Simulation summary

silver manganese oxide Ag₃MnO₄ [P-43n, #218] by r²SCAN+U => max. atomic moment 1.64 Bohr magnetons, saturation magnetisation μ_0M_s 0.00 T, energy change from FM to the most stable non-FM ordering -16.3 meV per magnetic atom
thallium copper beryllium chloride Tl₂CuBeCl₆ [P-1, #2] by r²SCAN+rVV10 => max. atomic moment 0.58 Bohr magnetons, saturation magnetisation μ_0M_s 0.00 T, energy change from FM to the most stable non-FM ordering -5 meV per magnetic atom
cesium copper oxide Cs₃Cu₂O₄ [Cmcm, #63] by r²SCAN+rVV10 => max. atomic moment 0.58 Bohr magnetons, saturation magnetisation μ_0M_s 0.00 T, energy change from FM to the most stable non-FM ordering -2 meV per magnetic atom
UNiSn [F-43m] by GGA-PBE => max. atomic moment 1.83 Bohr magnetons, saturation magnetisation μ_0M_s 0.36 T, magnitude of the spin polarization at the Fermi level 99 %, energy change from FM to the most stable non-FM ordering 12.3 meV per magnetic atom
strontium hafnium ruthenium oxide Sr₄HfRu₃O₁₂ [P2₁/c, #14] by r²SCAN => max. atomic moment 1.13 Bohr magnetons, saturation magnetisation μ_0M_s 0.28 T, energy change from FM to the most stable non-FM ordering 48 meV per magnetic atom
Eu₂CoAl₆ intermetallic [Fm-3m, #225] by GGA-PBE => max. atomic moment 6.65 Bohr magnetons, saturation magnetisation μ_0M_s 0.00 T, magnitude of the spin polarization at the Fermi level 0.0 %, energy change from FM to the most stable non-FM ordering -29.4 meV per magnetic atom
Hg2MnUO6 [P21/c] by r²SCAN+U (remark: the magnetic order is undecided) => max. atomic moment 4.17 Bohr magnetons, saturation magnetisation μ_0M_s 0.44 T, energy change from FM to the most stable non-FM ordering 1 meV per magnetic atom
lithium iron fluoride LiFe₂F₆ [P312, #149] by r²SCAN+U (remark: the magnetic order is undecided) => max. atomic moment 4.07 Bohr magnetons, saturation magnetisation μ_0M_s 0.00 T, energy change from FM to the most stable non-FM ordering -1 meV per magnetic atom
lithium superoxide [R-3m, #166] by r²SCAN+rVV10 (remark: the magnetic order is undecided) => max. atomic moment 0.32 Bohr magnetons, saturation magnetisation μ_0M_s 0.00 T, magnitude of the spin polarization at the Fermi level 0.0 %, energy change from FM to the most stable non-FM ordering -3 meV per magnetic atom
nickel manganese fluoride Ni₅Mn₇F₂₄ [P312, #149] by r²SCAN+U => max. atomic moment 4.25 Bohr magnetons, saturation magnetisation μ_0M_s 0.68 T, energy change from FM to the most stable non-FM ordering -30.3 meV per magnetic atom
FeAu3Zn2 [P-3m1] by GGA-PBE => max. atomic moment 2.99 Bohr magnetons, saturation magnetisation μ_0M_s 0.00 T, magnitude of the spin polarization at the Fermi level 0.0 %, energy change from FM to the most stable non-FM ordering -19 meV per magnetic atom
rock-salt EuSe [Fm-3m] by HSE => max. atomic moment 6.92 Bohr magnetons, saturation magnetisation μ_0M_s 1.36 T, energy change from FM to the most stable non-FM ordering 2 meV per magnetic atom; vs lab value: ordered moment 6.96 μB (NaCl type, for Eu, extrapolated to 0 K), saturation magnetisation 1.32 T
Zr₂MnFe₃ intermetallic [P6₃/mmc, #194] by r²SCAN => max. atomic moment 3.05 Bohr magnetons, saturation magnetisation μ_0M_s 0.93 T, magnitude of the spin polarization at the Fermi level 3 %, energy change from FM to the most stable non-FM ordering 57 meV per magnetic atom
FeBe₃ intermetallic [P3m1, #156] by r²SCAN => max. atomic moment 2.39 Bohr magnetons, saturation magnetisation μ_0M_s 0.00 T, magnitude of the spin polarization at the Fermi level 0.0 %, energy change from FM to the most stable non-FM ordering -12 meV per magnetic atom
Eu₂SF₂ [P-3m1, #164] by r²SCAN+rVV10 => max. atomic moment 6.70 Bohr magnetons, saturation magnetisation μ_0M_s 1.66 T, energy change from FM to the most stable non-FM ordering 0.0 meV per magnetic atom
barium iron nitride BaFe₂N₂ [Ibam, #72] by r²SCAN => max. atomic moment 2.54 Bohr magnetons, saturation magnetisation μ_0M_s 0.00 T, energy change from FM to the most stable non-FM ordering -626 meV per magnetic atom
LaNi3B2 [P6/mmm] by r²SCAN (remark: the magnetic order is undecided) => max. atomic moment 0.13 Bohr magnetons, saturation magnetisation μ_0M_s 0.07 T, magnitude of the spin polarization at the Fermi level 6 %, energy change from FM to the most stable non-FM ordering 2 meV per magnetic atom
Sm₂V₂O₃S₂ [I4/mmm, #139] by r²SCAN (remark: 4f moments left out) => max. atomic moment 1.85 Bohr magnetons, saturation magnetisation μ_0M_s 0.00 T, energy change from FM to the most stable non-FM ordering -411.8 meV per magnetic atom
calcium iron oxide Ca₃Fe₇O₁₃ [Cm, #8] by r²SCAN+U => max. atomic moment 3.69 Bohr magnetons, saturation magnetisation μ_0M_s 0.00 T, energy change from FM to the most stable non-FM ordering -245 meV per magnetic atom
Hg₂CmF₇ [Aem2, #39] by r²SCAN => max. atomic moment 6.41 Bohr magnetons, saturation magnetisation μ_0M_s 0.00 T, energy change from FM to the most stable non-FM ordering -3 meV per magnetic atom
NaEuAu3P2 [R-3m] by r²SCAN => max. atomic moment 6.86 Bohr magnetons, saturation magnetisation μ_0M_s 0.48 T, magnitude of the spin polarization at the Fermi level 93 %, energy change from FM to the most stable non-FM ordering 5 meV per magnetic atom
L12 Ni3Pt [Pm-3m] by r²SCAN => max. atomic moment 0.90 Bohr magnetons, saturation magnetisation μ_0M_s 0.70 T, magnitude of the spin polarization at the Fermi level 76 %, energy change from FM to the most stable non-FM ordering 82 meV per magnetic atom; vs lab value: saturation moment per atom 0.38 μB (Cu3Au type (L1_2), ordered, annealed, ordered; extrapolated to 0 K)
Cr3O8 [P21/c] by r²SCAN+U => max. atomic moment 1.65 Bohr magnetons, saturation magnetisation μ_0M_s 0.00 T, energy change from FM to the most stable non-FM ordering -3 meV per magnetic atom
K4Mn3O8 [Pn-3m] by r²SCAN+U (remark: the magnetic order is undecided) => max. atomic moment 2.61 Bohr magnetons, saturation magnetisation μ_0M_s 0.15 T, energy change from FM to the most stable non-FM ordering -70 meV per magnetic atom